Simulation summary

- amorphous indium gallium zinc oxide with an atomic ratio of In:Ga:Zn = 1:2:1, Zn atom (bonded to 4 O at 1.93 to 2.12 Å), defect-free, quenched sample 6: DFT (r2SCAN) (remark: such values missed their lab check; a learned potential made the glass) ⁶⁷Zn quadrupole coupling constant (C_Q) 41.3 MHz, quadrupolar asymmetry 0.41
- gas-phase ligand exchange Sc(Me-amd)Cp2 + AlH3 → ScH(Me-amd)Cp + AlH2Cp, Me-amd: N,N'-dimethylacetamidinate: r2SCAN-D4//ωB97X-D3(BJ) (remark: not checked against measurements) reaction enthalpy ΔHr (298 K) 109.9 kJ mol⁻¹
- cubic gallium phosphide, iridium incorporated on the gallium sublattice (IrGa), net spin 1 μB at charge +1 and 0 μB at charge 0: hybrid DFT (HSE06) (remark: the spin is unsure; such values missed their lab check) emission FWHM at 0 K for electron capture in charge state +1 0.11 eV, emission FWHM at 0 K for hole capture in charge state 0 0.15 eV
- BCl3 adsorbed on bare monoclinic ZrO2(001), coverage 0.93 per nm², intact: HSE06-D3//r2SCAN+rVV10 (remark: not checked against measurements; the surface is metastable, as it has a lower form; at best metastable, as a reacted form is lower in r2SCAN+rVV10; a bond of the surface opens) binding energy to the surface (negative if bound) -3.24 eV
- Pd atom dissolved interstitially in amorphous Ta50N32O18, relaxed from the largest voids, mean over sites: DFT (r2SCAN) (remark: a learned potential made the glass) QB(Pd) at the TS of the lowest-Ea hop -0.21 e, QTAIM atomic volume of Pd at the saddle point of the hop with the smallest migration barrier 19.6 Å3, local magnetic moment of Pd at the transition state of the lowest-barrier jump 0 μ_B, distance between Pd and the closest neighboring atom at the saddle point of the lowest-barrier jump 2.23 Å
- α-beryllium oxide, boron incorporated on the beryllium sublattice (BBe), charge -1, atom: O with 1 B at 1.53 Å and 3 Be at 1.62 to 1.81 Å, 1.5 Å from the defect: r2SCAN ΔSCF (remark: such values missed their lab check) O 1s binding energy shift with respect to the pristine bulk -0.61 eV, initial-state component of the oxygen 1s XPS chemical shift, referenced to the defect-free host -0.27 eV, final-state relaxation contribution to the O 1s BE shift from the perfect-lattice value -0.34 eV
- HCN/Ir(100): rev-vdW-DF2 (remark: this method missed its lab check) ΔE_ads (negative for stable adsorption) -2.28 eV, ΔE_form with CH4, NH3 and H2 gases as the energy reference 0.93 eV
- aqueous cleavage of the Si-Si bond of SiH(OSiH3)(SiH3)-SiH3 (a cluster model of silicon's native oxide) by F⁻ with NH4⁺, 3 further explicit waters, etchant at 1 mol/L, its parts already together, associative path: ωB97M-V/SMD//B3LYP-D4 (remark: this method missed its lab check; no saddle was found, so a constrained structure stands in for it) electronic energy of TS1 (Si–F bond formation) relative to the isolated reactants -17.8 kJ mol⁻¹, TS2 electronic energy referenced to the free reactants (Si-Si bond-breaking step) 12.6 kJ mol⁻¹
- alpha-cristobalite SiO2 (101) surface, single silanol coverage 4.9 /nm², reaction O-Mn(iPr-amd)* + H2 → O-MnH* + HiPr-amd (co-reactant's ligand exchange; following O-H* + Mn(iPr-amd)2 → O-Mn(iPr-amd)* + HiPr-amd; the grafted Mn is bonded to one O and one OH of the surface; iPr-amd = N,N'-diisopropylacetamidinato), 1.63 nm² cell: HSE06-D3(BJ)//r2SCAN+rVV10 (remark: not checked against measurements) E_ads of the unreacted molecule (negative = bound) -0.10 eV, energy of reaction between isolated reactants and isolated products 1.45 eV, reaction energy excluding product desorption (separated reactants to adsorbed products) -0.06 eV, desorption energy of the gaseous product 1.51 eV
- θ-alumina (space group #12), hydrogen interstitial adjacent to nitrogen incorporated on the oxygen sublattice (H_i–N_O), charge 0, at a 3-fold site of O, Cs symmetry, local vibrational mode: the highest of 2, mainly a stretch of N-H: PBEsol at r2SCAN's lattice harmonic wavenumber ν̃ 3410 cm^-1
- wurtzite AlN (space group P63mc), Li on Al's site, net spin 3 μB at charge +1 and 2 μB at charge 0, in a metastable form at charge 0: DFT (r2SCAN) (remark: the spin is unsure) ΔQ in the one-dimensional configuration coordinate diagram (+1/0) 1.12 amu^½ Å, largest shift in atomic position between the relaxed +1 and 0 charge states 0.12 Å
- BN (space group F-43m), Mg on B's site next to interstitial H, in its lowest form at each charge: hybrid DFT (HSE06) (remark: not checked against measurements) formation enthalpy change ΔHf of the defect (q = -2, EF = E_VBM) at -1.5% hydrostatic volumetric strain 569 meV, formation enthalpy change ΔHf of the defect (q = -2, EF = E_VBM) at +1.5% hydrostatic volumetric strain -561 meV, formation energy shift for q = -2 at EF = EV under -2% in-plane biaxial strain on (001), energetically preferred orientation 915 meV, formation energy shift for q = -2 at EF = EV under +2% in-plane biaxial strain on (001), energetically preferred orientation -1565 meV, formation enthalpy change of the defect in charge state -2 with uniaxial loading along [110] to -1% strain, preferred orientation, Fermi energy at the valence-band edge 168 meV, formation enthalpy change of the defect in charge state -2 with uniaxial loading along [110] to +1% strain, preferred orientation, Fermi energy at the valence-band edge -420 meV